A Cl atom (bonded to Si; one of 3 alike) of intact adsorbed Si2Cl6 on hydroxylated monoclinic ZrO2(-111), with 4.5 bridging OH per nm² (coverage 0.75 per nm²) was studied in PBEsol ΔSCF on r²SCAN+rVV10 geometries (remark: not checked against measurements; partly dissociated, with a bond stretched by over 18%; a bond of the surface opens), where its Cl 2p3/2 binding energy shift relative to Cl bonded to Si in gas-phase Si2Cl6 equals -2.34 eV.
Within PBEsol ΔSCF on r²SCAN+rVV10 geometries, a Cl atom (bonded to Cl, and to Al of the surface) of intact adsorbed Cl2 on clean AlN(10-10) slab (coverage 1.08 per nm²) (remark: not checked against measurements; at best metastable, as a reacted form is lower; less sure, as electrons probably drifted into a level that the hole pulls down) is found to have a ΔBE(Cl 2p3/2) vs. Cl bonded to Cl in Cl2(g) of -2.98 eV.